{"formula": "Mg₂Ru₅GaP₂", "sg": "No. 127", "xc": "DFT (r2SCAN)", "ε′(633 nm)": 6.4, "imaginary part of the relative permittivity at 633 nm": 14}
{"formula": "FeRh₃Zn₂", "sg": "No. 123", "xc": "DFT (r2SCAN)", "ε′(633 nm)": -0.34, "imaginary part of the relative permittivity at 633 nm": 23}
{"formula": "VCoAl₂", "sg": "No. 123", "xc": "DFT (r2SCAN)", "ε′(633 nm)": -2.5, "imaginary part of the relative permittivity at 633 nm": 18}
{"formula": "LaRhPd", "sg": "No. 74", "xc": "DFT (r2SCAN)", "ε′(633 nm)": -3.4, "imaginary part of the relative permittivity at 633 nm": 25}
{"formula": "ZrNiSiP", "sg": "No. 129", "xc": "DFT (r2SCAN)", "ε′(633 nm)": -0.10, "imaginary part of the relative permittivity at 633 nm": 19}
{"formula": "Nb₃RuIr₂", "sg": "No. 65", "xc": "DFT (r2SCAN)", "ε′(633 nm)": 18, "imaginary part of the relative permittivity at 633 nm": 28}
{"formula": "Nb₂Se₃", "sg": "No. 12", "xc": "r2SCAN+rVV10", "ε′(633 nm)": 6.9, "imaginary part of the relative permittivity at 633 nm": 13}
{"formula": "Ti2NbAlC", "sg": "P4/mmm", "xc": "DFT (r2SCAN)", "ε′(633 nm)": 12, "imaginary part of the relative permittivity at 633 nm": 15}
{"formula": "simple cubic As", "xc": "DFT (r2SCAN)", "ε′(633 nm)": -56, "imaginary part of the relative permittivity at 633 nm": 16}
{"formula": "Ca₃InGa", "sg": "No. 63", "xc": "DFT (r2SCAN)", "ε′(633 nm)": -10, "imaginary part of the relative permittivity at 633 nm": 8.9}
{"formula": "Y₃GaS₂", "sg": "No. 71", "xc": "DFT (r2SCAN)", "ε′(633 nm)": 0.96, "imaginary part of the relative permittivity at 633 nm": 11}
{"formula": "CaAgAu2", "sg": "Pmmn", "xc": "DFT (r2SCAN)", "ε′(633 nm)": -17, "imaginary part of the relative permittivity at 633 nm": 11}
{"formula": "Y₃Ir₂Ga₉", "sg": "No. 71", "xc": "DFT (r2SCAN)", "ε′(633 nm)": 3.0, "imaginary part of the relative permittivity at 633 nm": 32}
{"formula": "AlB2-type CrB2", "sg": "P6/mmm", "xc": "DFT (r2SCAN)", "ε′(633 nm)": 0.77, "imaginary part of the relative permittivity at 633 nm": 24}
{"formula": "ZrIrPdZn", "sg": "F-43m", "xc": "DFT (r2SCAN)", "ε′(633 nm)": -1.0, "imaginary part of the relative permittivity at 633 nm": 12}
{"formula": "Dy2RuB6", "sg": "Pbam", "xc": "DFT (r2SCAN)", "ε′(633 nm)": 14, "imaginary part of the relative permittivity at 633 nm": 17}
{"formula": "Ni₆CuAl", "sg": "No. 123", "xc": "DFT (r2SCAN)", "ε′(633 nm)": -10, "imaginary part of the relative permittivity at 633 nm": 20}
{"formula": "Sc₂Mg₃Zr₂", "sg": "No. 65", "xc": "DFT (r2SCAN)", "ε′(633 nm)": -14, "imaginary part of the relative permittivity at 633 nm": 27}
{"formula": "Nb3As", "sg": "P42/n", "xc": "DFT (r2SCAN)", "ε′(633 nm)": 0.42, "imaginary part of the relative permittivity at 633 nm": 26}
{"formula": "Sr4AgAu", "sg": "P4/mmm", "xc": "DFT (r2SCAN)", "ε′(633 nm)": -11, "imaginary part of the relative permittivity at 633 nm": 10}
{"formula": "IrPd2Sn4", "sg": "R-3m", "xc": "DFT (r2SCAN)", "ε′(633 nm)": 2.3, "imaginary part of the relative permittivity at 633 nm": 20}
{"formula": "In8GaBi2", "sg": "C2/m", "xc": "DFT (r2SCAN)", "ε′(633 nm)": -29, "imaginary part of the relative permittivity at 633 nm": 26}
{"formula": "TiTaTe4", "sg": "P-3m1", "xc": "r2SCAN+rVV10", "ε′(633 nm)": 3.9, "imaginary part of the relative permittivity at 633 nm": 6.9}
{"formula": "Fe2CoB2", "sg": "P4/mbm", "xc": "DFT (r2SCAN)", "ε′(633 nm)": 1.5, "imaginary part of the relative permittivity at 633 nm": 20}